formula, space group, theory, u_rms(Ca) along a at 298 K [angstrom], rms vibrational amplitude of Ca in the b direction at 298 K [angstrom], "root mean square atomic displacement (Ca, ∥ c, 298 K) [angstrom]", u_rms(Ge) along a at 298 K [angstrom], rms vibrational amplitude of Ge in the b direction at 298 K [angstrom], "root mean square atomic displacement (Ge, ∥ c, 298 K) [angstrom]"
orthorhombic Ca3GeSe4, Pmm2, r²SCAN+rVV10, 0.095, 0.098, 0.097, 0.129, 0.167, 0.114